{"formula": "InGaZnO4 (amorphous, quench rate = 270 K/ps)", "case": "Ga atom (bonded to 4 O at 1.84 to 1.88 Å), defect-free, quenched sample 4", "xc": "LAK on r2SCAN geometries", "remark": "such values missed their lab check; a learned potential made the glass; the sign means little, as η is near 1", "quadrupole interaction constant C_Q of the ⁷¹Ga nucleus [MHz]": 8.0}